First-principles data

compound, space group, functional, result
(1 1 8) Fe2Pt surface, I41/amd, r2SCAN, WF 4.8 eV
Cu2SiSe3, Cc, Boltzmann equation in r2SCAN+rVV10, "lattice thermal conductivity anisotropy ratio κ_max/κ_min at 300 K (BTE, r2SCAN) 1.09; smallest principal value of the lattice thermal conductivity tensor at 300 K from the Boltzmann transport equation with r²SCAN 3.79 W/m-K; average phonon broadening relative to mode frequency at 300 K from the BTE with the r2SCAN functional 3.30 %; average κ_L at 300 K (BTE, r2SCAN) 3.94 W/m-K"